Task: estimate the ωB97X-D3(BJ) result for the transition state of the gas-phase protolysis Ru(C2H5)Cp(CO)2 + CH3OH → Ru(CH3O)Cp(CO)2 + C2H6 (step 1 of the 2-step path with 2S+1 = 1).
Answer: imaginary-mode wavenumber (magnitude) 1384 cm-1, r(C–O) for the extra bond linking the two reactants 1.60 Å, Mayer bond order of the additional C–O bond between the two reactants 0.51 and total Hirshfeld charge of the reactant 1 fragment -0.12 e

Task: estimate the ωB97X-D3(BJ) result for the transition state of the gas-phase protolysis Si(CH3)3(N(CH3)2) + CH3SH → Si(CH3)3(SCH3) + HN(CH3)2 (on the S = 0 spin surface).
Answer: imaginary-mode wavenumber (magnitude) 66 cm-1 and total Hirshfeld charge of the reactant 1 fragment 0.27 e

Task: estimate the ωB97X-D3(BJ) result for the Pt(CH<sub>3</sub>)<sub>2</sub>(CO)<sub>2</sub> + HCOOH → Pt(HCOO)(CH<sub>3</sub>)(CO)<sub>2</sub> + CH<sub>4</sub> protolysis transition state in the gas phase (on the S = 0 spin surface).
Answer: imaginary-mode wavenumber (magnitude) 686 cm-1, r(Pt–H) for the extra bond linking the two reactants 1.96 Å, Mayer bond order of the additional Pt–H bond between the two reactants 0.14 and total Hirshfeld charge of the reactant 1 fragment 0.40 e

Task: estimate the ωB97X-D3(BJ) result for the transition state of the gas-phase protolysis Ru(C2H5)Cp(CO)2 + H2O2 → Ru(OOH)Cp(CO)2 + C2H6 (step 1 of the 2-step path with 2S+1 = 1).
Answer: imaginary-mode wavenumber (magnitude) 1239 cm-1, r(Ru–H) for the extra bond linking the two reactants 2.02 Å, Mayer bond order of the additional Ru–H bond between the two reactants 0.15, r(C–O) for the extra bond linking the two reactants 2.02 Å, Mayer bond order of the additional C–O bond between the two reactants 0.25 and total Hirshfeld charge of the reactant 1 fragment 0.19 e

Task: estimate the ωB97X-D3(BJ) result for the transition state of the gas-phase ligand exchange Ru(acac)3 + BH3 → RuH(acac)2 + BH2OC(CH3)(CHC(CH3)(O)) (doublet path, step 2 of 2; acac: acetylacetonate).
Answer: imaginary-mode wavenumber (magnitude) 152 cm-1, r(Ru–B) for the extra bond linking the two reactants 2.23 Å, Mayer bond order of the additional Ru–B bond between the two reactants 0.43, r(Ru–H) for the extra bond linking the two reactants 1.90 Å, Mayer bond order of the additional Ru–H bond between the two reactants 0.25 and total Hirshfeld charge of the reactant 1 fragment 0.15 e

Task: estimate the ωB97X-D3(BJ) result for the transition state of the gas-phase abstraction Pt(CH3)3Cp + O → Pt(CH2)(CH3)2Cp + OH (triplet path).
Answer: imaginary-mode wavenumber (magnitude) 1000 cm-1, total Hirshfeld charge of the reactant 1 fragment 0.16 e and summed atomic spin populations Σρ_spin of the reactant 1 fragment 0.51

Q: What does ωB97X-D3(BJ) give for the transition state of the gas-phase abstraction Sc(N(CH3)2)3 + H → Sc(CH3NCH2)(N(CH3)2)2 + H2 (reaction path with 2S+1 = 2)?
A: The imaginary-mode wavenumber (magnitude) is 592 cm-1, the r(Sc–H) for the extra bond linking the two reactants is 2.00 Å, the Mayer bond order of the additional Sc–H bond between the two reactants is 0.53, the total Hirshfeld charge of the reactant 1 fragment is 0.14 e and the summed atomic spin populations Σρ_spin of the reactant 1 fragment is 0.86.

Task: estimate the ωB97X-D3(BJ) result for the transition state of the gas-phase protolysis Ir(Me-amd)(CO)2 + HCl → IrCl(CO)2 + HMe-amd (singlet path; HMe-amd: N,N'-dimethylacetamidine, Me-amd: N,N'-dimethylacetamidinate).
Answer: imaginary-mode wavenumber (magnitude) 76 cm-1 and total Hirshfeld charge of the reactant 1 fragment 0.41 e

Task: estimate the ωB97X-D3(BJ) result for the transition state of the gas-phase protolysis MoH2(EtCp)2 + HCOOH → MoH2(EtCp)(HCOO) + EtCpH (singlet path; EtCpH: 1-ethylcyclopentadiene).
Answer: imaginary-mode wavenumber (magnitude) 233 cm-1 and total Hirshfeld charge of the reactant 1 fragment 0.54 e

Q: What does ωB97X-D3(BJ) give for the transition state of the gas-phase protolysis Rh(CH2CHCHCH2)Cp + HBr → Rh(CH2CHCHCH2)Br + CpH (on the S = 0 spin surface)?
A: The imaginary-mode wavenumber (magnitude) is 214 cm-1 and the total Hirshfeld charge of the reactant 1 fragment is 0.55 e.

Task: estimate the ωB97X-D3(BJ) result for the transition state of the gas-phase ligand exchange HfH2Cl2 + SiH4 → HfH3Cl + SiH3Cl (singlet path).
Answer: imaginary-mode wavenumber (magnitude) 207 cm-1, r(Hf–Si) for the extra bond linking the two reactants 2.80 Å, Mayer bond order of the additional Hf–Si bond between the two reactants 0.33, r(Hf–H) for the extra bond linking the two reactants 2.29 Å, Mayer bond order of the additional Hf–H bond between the two reactants 0.16 and total Hirshfeld charge of the reactant 1 fragment -0.05 e

Q: What does B3LYP-D4/C-PCM give for the first transition state in the aqueous cleavage of the Hf-N bond of Hf(OH)3-NHHf(OH)3 (a cluster model of the oxidised surface of a nitride of Hf) by HF with H3O⁺ (3 further explicit waters, etchant at 1 mol/L, its parts already together, a path on which the metal first binds the new group; at this point: Hf-F forms)?
A: The abs(ν<sub>imag</sub>) is 123 cm-1 and the attack angle relative to the bond to the leaving group is 66 deg.

Task: estimate the ωB97X-D3(BJ) result for the transition state of the gas-phase protolysis RuCp2 + CH3SH → Ru(CH3S)Cp + CpH (on the S = 0 spin surface).
Answer: imaginary-mode wavenumber (magnitude) 1244 cm-1 and total Hirshfeld charge of the reactant 1 fragment 0.05 e